Computed values

crystal	case	functional	net spin on all the As atoms [electrons]	net spin on all the Ga atoms [electrons]	net spin on all the Ti atoms [electrons]
GaAs	interstitial Ti atom (Ti_i), charge q = +2, electron spin 1, symmetry ≈ C_3v	r2SCAN on HSE06 geometries	0.27	0.16	1.57